Calculated properties

1. Cu9CoPt2 in P4/mmm: EAM (force field) shear modulus (Hill average) 54.32 GPa, Young's modulus (Hill average) 145.7 GPa, elastic constant C11 188.8 GPa, elastic constant C12 135.0 GPa, elastic constant C13 134.1 GPa, elastic constant C33 187.6 GPa
2. MoSiC2 in P-4m2: PET-OMat-S (machine-learned potential) shear modulus (Hill average) 53.88 GPa, Young's modulus (Hill average) 148.8 GPa, elastic constant C11 283.9 GPa, elastic constant C12 139.6 GPa, elastic constant C13 174.6 GPa, elastic constant C33 356.8 GPa
3. MoVTaO8 in P1, P1 ordering, 100% unlike pairs: PET-OMat-S (machine-learned potential) shear modulus (Hill average) 53.48 GPa, Young's modulus (Hill average) 135.8 GPa, highest zone-centre vibration of the computed cell 983.5 cm⁻¹, energy relative to the Cm order 4.203 meV/atom, Poisson's ratio (Hill average) 0.270, longitudinal speed of sound in a polycrystal 5.834 km/s
4. ordered Cd0.25Zn0.75S in P-43m, same cell size and shape as CdZn3Se4: r2SCAN+D3(BJ) shear modulus (Hill average) 27.87 GPa, Young's modulus (Hill average) 67.25 GPa, elastic constant C11 63.93 GPa, elastic constant C12 25.30 GPa, elastic constant C44 35.64 GPa